crystal	system	theory	remark	Bader effective charge of ruthenium in the ground state [e]	Bader charge on Ru in the core-hole state, including the charge of the hole [e]
adsorbate-free Ru(0001)	surface Ru atom (bonded to 9 Ru, and to N of the adsorbate; 0.1 Å above the adsorbate-free surface's top heavy atom; one of 2 alike) beside intact adsorbed N2O, adsorbate coverage of 0.99 per nm²	r2SCAN on r2SCAN+rVV10 geometries	at best metastable, as a reacted form is lower	0.15	-0.13